[r2SCAN] Pt₄Rb₂Se₃S₃ (P1, triclinic): mixing energy relative to RbPt₂Se₃ and RbPt₂S₃ in the R3̄m structure = 3.357 meV per atom